film of cubic CoSi(110) on rhombohedral KTbS2(10-14) | r²SCAN+rVV10 (remark: this method failed a lab check: work of separation) | W_sep 0.802 J/m²
In0.9375Ga0.0625As0.875Sb0.125/AlGaSb (31.25% Al), pseudomorphic on GaSb(001) | HSE06 + SOC | CBM of Al0.3125Ga0.6875Sb relative to In0.9375Ga0.0625As0.875Sb0.125 1.18 eV | VBM of In0.9375Ga0.0625As0.875Sb0.125 relative to Al0.3125Ga0.6875Sb -0.348 eV | calculated bandgap of In0.9375Ga0.0625As0.875Sb0.125 0.149 eV | calculated bandgap of Al0.3125Ga0.6875Sb 0.984 eV
film of hexagonal Ho(10-11) on hexagonal Si3N4(10-10) | r²SCAN+rVV10 | shortest film–substrate distance 2.24 Å | potential step due to the interface dipole -1.49 eV
Mn2FeGe3 [No. 65] | r²SCAN | modulus of rigidity 84 GPa | modulus of elasticity in tension 206 GPa